Calculated properties

hybrid DFT (HSE06) run on GaGe2Si4As (R3m, rhombohedral) finished: calculated least direct gap = 1.59 eV
hybrid DFT (HSE06) run on 2H-molybdenum diselenide finished: calculated least direct gap = 1.72 eV [measured: smallest direct gap = 1.55 eV (single crystal, 300 K, A exciton transition energy, exciton binding not added, piezoreflectance)]